Within DFT-PBEsol, monoclinic Ga3Al5P2Sb6 (Pm, monoclinic) is found to have an energy of formation of -0.1 eV/atom.